Ba2ZnMoO6 [Fm-3m], (100) surface, ending in O over 2 Ba, from the bulk band edges by r²SCAN => EA 1.49 eV
Ca1 Co1 N1 [P42/mmc, tetragonal], (101)-oriented surface, top layer a half-occupied layer of Co, then Ca, from the bulk band edges by HSE => EA 1.98 eV
Ca1 Ga2 Se4 [I422, tetragonal], gallium antisite on the calcium site by DD-RSH-CAM (remark: further charges may be stable) => ε(-/+) − Ev 1.25 eV, Ec − ε(-/+) 1.87 eV
Li5 O5 Ta1 [C2/m, monoclinic] by r²SCAN => formation energy relative to the convex hull 4 meV/atom, cohesive energy of the solid 5.26 eV/atom, crystal density 4.61 g cm⁻³, formation enthalpy with spin-orbit coupling -2.525 eV/atom